Simulation summary

Task: estimate the DFT (r2SCAN) result for Ag2Cr3NbS8 (C2).
Answer: compression modulus 84 GPa

Q: What does hybrid DFT (HSE06) give for Ca5As3F (I4/mcm)?
A: The theoretical bandgap energy is 1.51 eV.

Q: What does r2SCAN+rVV10 give for C9H6Cu3O9 (P21/m)?
A: The ΔH_f is -0.66 eV atom⁻¹.

Q: What does r2SCAN+rVV10 give for La4SiSbN (Cmcm)?
A: The density of states at the Fermi level is 0.55 per eV per atom.

Task: estimate the DFT (r2SCAN) result for BaAu2GaAl (I-4m2).
Answer: R at λ = 450 nm 58 %, R at λ = 550 nm 66 %, R at λ = 633 nm 67 % and R at λ = 650 nm 66 %

Q: What does r2SCAN+rVV10 give for VTeSe4 (C2/m)?
A: The elastic constant C11 is 32.4 GPa, the elastic constant C12 is 11.0 GPa, the elastic constant C13 is 17.8 GPa, the elastic constant C22 is 103 GPa, the elastic constant C23 is 28.0 GPa and the elastic constant C33 is 119 GPa.

Task: estimate the r2SCAN shifted to the HSE06 gap result for SrAu2(SO4)4 (C2/c).
Answer: refractive index n for 589 nm light polarised normal to (001) 1.63, n (E ∥ a, λ = 589 nm) 1.89 and refractive index at 589 nm for light polarized along b 1.95

Q: What does DFT (r2SCAN) give for Sr2Ge3O8 (C2/m)?
A: The band gap pressure coefficient is 47.5 meV/GPa, the theoretical band-gap deformation potential dE_g/d ln V is -6.41 eV, the theoretical volume deformation potential of the minimum direct band gap is -6.96 eV and the inverse volume compressibility is 135 GPa.

Task: estimate the DFT (r2SCAN) result for Ca2ZnO3 (Immm).
Answer: number of 3d electrons per zinc atom in filled states 10, band center ε_3d − E_VBM of occupied Zn states -4.63 eV, number of 2p electrons per oxygen atom in filled states 5.4 and band center ε_2p − E_VBM of occupied O states -1.47 eV

Q: What does DFT (r2SCAN) give for ordered Fe3Ga0.5Al0.5 (Cmmm)?
A: The number of 3d electrons per iron atom in filled states is 6.8, the occupied Fe 3d band center relative to the Fermi level is -2.63 eV, the number of 4s electrons per gallium atom in filled states is 1.3, the occupied Ga 4s band center relative to the Fermi level is -7.56 eV, the number of 4p electrons per gallium atom in filled states is 2.7 and the occupied Ga 4p band center relative to the Fermi level is -4.03 eV.

Q: What does r2SCAN+rVV10 shifted to the HSE06 gap give for C11H8Br3O7Re (P-1)?
A: The refractive index for 589 nm light polarised at an angle of 45° to the a-axis is 1.79, the RI at 589 nm (36° from the c axis) is 2.23 and the principal refractive index at 589 nm (38° from b) is 2.47.

Q: What does DFT (r2SCAN) give for CsYMo2O8 (P2/c)?
A: The elastic constant C11 is 50.0 GPa, the elastic constant C12 is 30.1 GPa, the elastic constant C13 is 18.3 GPa, the elastic constant C22 is 110 GPa, the elastic constant C23 is 28.1 GPa and the elastic constant C33 is 63.2 GPa.